Calculations on an As interstitial in 4H-silicon carbide (P63mc, #186) with DD-RSH-CAM (remark: the guest may have taken a host atom's site; this charge state isn't settled) yield a distance between As and its nearest neighbor C in the +5 charge state of 1.90 Å, a distance between As and its nearest neighbor Si in the +2 charge state of 2.20 Å, a distance between As and its nearest neighbor Si in the +1 charge state of 2.21 Å, a distance between As and its nearest neighbor Si in the 0 charge state of 2.20 Å and a distance between As and its nearest neighbor Si in the -1 charge state of 2.19 Å.